θ-Al2Cu [I4/mcm] / LAK / density of states within about 0.4 eV of the Fermi level: 0.318 states/eV per atom
monoclinic ZrMgLi2Se4 [P2/m] / r2SCAN meta-GGA / mean electron mass: 0.44 m_e